Calculations on interstitial Be in monoclinic ZrO2 in P21/c (in the lowest form on its migration path) with DFT-r2SCAN (remark: energies and stresses disagree on it; not checked against measurements) yield a trace of the relaxation volume tensor for q = +2, EF at the VBM of -0.7 Å3 and a relaxation volume in charge state +2 with the Fermi level at the conduction band minimum of -0.4 Å3.
With r2SCAN + T-matrix and Boltzmann transport, we obtain for an Al_B center in zinc-blende BAs (neutral, 1e20 defects/cm³) (remark: this method missed its lab check) a lattice thermal conductivity reduction at 300 K of 87 % and a thermal resistivity increment ΔW (300 K) of 4.5 m K/kW.
With r2SCAN+rVV10//rev-vdW-DF2, we obtain for surface decomposition of CH3NH* to CH2NH* + H* on the Si termination of tetragonal-phase WSi2(112) (remark: the same calculation in rev-vdW-DF2 missed its lab check) an energy barrier for the surface reaction from the adsorbed initial state of 1.28 eV.
Calculations on the gas-phase ion-pair formation e⁻ + Mg(NMe2)(OH) → Mg(NMe2)⁺ + OH⁻ + e⁻ with B2GP-PLYP-D3(BJ)//ωB97X-D3(BJ) (remark: not checked against measurements; a ground state's spin is unsure) yield a thermodynamic threshold (T = 0 K) of 9.76 eV.
With scalar-relativistic r2SCAN, we obtain for the Br–Te pair (neutral atoms, isolated) (lowest electronic state found, positive if the Te end is positive) a permanent dipole moment (PDM) at R = 1.3 Å of -2.24 D, a permanent dipole moment (PDM) at R = 1.4 Å of -2.19 D, a permanent dipole moment (PDM) at R = 1.5 Å of -2.06 D, a permanent dipole moment (PDM) at R = 1.6 Å of -1.86 D, a permanent dipole moment (PDM) at R = 1.8 Å of -1.34 D and a permanent dipole moment (PDM) at R = 2 Å of -0.72 D.
Calculations on one H2S molecule on free-standing monolayer h-BN with a triangular nine-atom hole (six B and three N) whose 9 rim atoms each carry one H (in its physisorption well) with HSE06-D3(BJ) on r2SCAN+rVV10 geometries yield a calculated Γ–Γ electronic gap with 96 membrane atoms per supercell of 5.33 eV.
Calculations on an O atom (bonded to 2 In and 1 Ga; 2.81 Å from the defect) at interstitial H (charge +1; as a hydroxyl; nearest metals Ga at 2.5 Å, In at 2.6 Å, In at 2.6 Å, Zn at 2.8 Å and In at 2.9 Å) in non-crystalline In–Ga–Zn oxide with [In]:[Ga]:[Zn] = 2:1:1 with DFT-r2SCAN (remark: not checked against measurements; a learned potential made the glass; without the cell's charged background, about 0.2 eV higher per unit of positive charge; with the core hole its sign may differ) yield an initial-state contribution to the O 1s binding energy shift from the average over O atoms in the defect-free film of 0.07 eV and an initial-state O 1s core-level shift (CLS) from the same atom's binding energy in the pristine structure of 0.27 eV.
With B2GP-PLYP-D3(BJ)//ωB97X-D3(BJ), we obtain for gaseous Si(OEt) (name: ethoxosilicon) (remark: not checked against measurements) an ionization energy without geometry relaxation of 6.56 eV, an adiabatic ionization energy of 6.03 eV, a vertical electron affinity (VEA) of 0.22 eV, an adiabatic electron affinity of 0.37 eV and a VDE (anion) of 0.49 eV.
Calculations on Na on Hf's site in HfO2 in P42/nmc with DD-RSH-CAM (remark: this charge state isn't settled) yield a nearest-neighbour Na–O distance, charge state -1 of 2.25 angstrom, a Na displacement from the ideal lattice site, charge state -1 of 0.11 angstrom, a nearest-neighbour Na–O distance, charge state -3 of 2.31 angstrom and a Na displacement from the ideal lattice site, charge state -3 of 0.00 angstrom.
Calculations on a Zn atom (neighbours O at 1.88, 2.03, 2.03 and 2.06 Å; H at 2.00 Å; nearest metal Ga at 2.78 Å; 2.0 Å from the defect) at interstitial H (charge 0; as H on metal; nearest metals Zn at 1.7 Å, Zn at 2.0 Å, Ga at 3.0 Å, Ga at 3.1 Å and Ga at 3.1 Å) in amorphous gallium zinc oxide with an atomic Ga:Zn ratio of 1:1 with LAK on r2SCAN geometries (remark: a learned potential made the glass; the isotropic part lacks core polarization; this form is never the stable one in HSE06) yield a ⁶⁷Zn Fermi contact coupling constant of -34.4 MHz, a smallest-magnitude ⁶⁷Zn A-tensor principal component of -24.6 MHz, an intermediate-magnitude principal value of the ⁶⁷Zn hyperfine tensor of -33.0 MHz and a ⁶⁷Zn hyperfine coupling Azz (largest-magnitude principal value) of -45.6 MHz.
Calculations on Ti solute at the Σ19 (116)/[1-10] symmetrical tilt grain boundary of bcc Mo (one solute atom per 0.61 nm²) with DFT-PBEsol (remark: only its sign in r2SCAN was checked against measurements) yield a Δ(2γ_int) per solute atom in the Rice-Wang model, solute at its most stable site on either fracture surface (negative = embrittling) of -0.15 eV.
With HSE06 (relaxed in HSE06), we obtain for interstitial O in amorphous InGaZnO4 (at a site where it rests at charge 0 as a peroxide ion, with O bonded to In at 2.16 Å, In at 2.40 Å, and O bonded to Ga at 1.86 Å, In at 2.24 Å) (remark: a learned potential made the glass; not checked against measurements, and a related check on crystals missed; one site in one model) an Ec − ε(1-/0) of 1.04 eV, an Ec − ε(2-/1-) of 1.57 eV, an ε(2-/0) − Ev of 1.09 eV, an acceptor ionization energy (1-/0) of 1.36 eV and an ε(2-/1-) − Ev of 0.82 eV.
Calculations on CH2CHCHCH adsorbed on Ru(10-15) with rev-vdW-DF2 yield a nearest-neighbour C_ads–Ru_surf distance of 2.08 angstrom, a nearest-neighbour H_ads–Ru_surf distance of 1.81 angstrom, a longest C-H bond length in the adsorbate of 1.22 angstrom and a r_max(C–C), adsorbate-internal bonds of 1.48 angstrom.
With scalar-relativistic PBE0, we obtain for the B–Sr pair (neutral atoms, isolated) (lowest electronic state found, relative to the separate atoms) (remark: not checked against measurements) a two-body interaction energy at 0.4 Å separation of 826.6 eV, a two-body interaction energy at 0.45 Å separation of 600.9 eV, a two-body interaction energy at 0.5 Å separation of 447.5 eV, a two-body interaction energy at 0.6 Å separation of 265.3 eV, a two-body interaction energy at 0.7 Å separation of 167.3 eV and a two-body interaction energy at 0.8 Å separation of 107.0 eV.
With CCSD(T)//ωB97X-D3(BJ), we obtain for the gas-phase DEA reaction MoOI2 + e⁻ → MoI2 + O⁻ (remark: not checked against measurements; some of this molecule's thresholds have a large triples correction) a thermodynamic threshold (T = 0 K) of 5.33 eV.
Calculations on WOCl4 adsorbed on a-Al2O3 with a surface OH coverage of 7.2 per nm² (1.11 nm² cell, gas at 10 Pa) with transition-state theory on HSE06-D3(BJ)//r2SCAN+rVV10 (remark: not checked against measurements; includes a surface proton's move; one patch of a glass that a learned potential made; the slab has a lower form) yield a log10 θeq of the intact molecule at 250 °C, neglecting reactions of 0.0.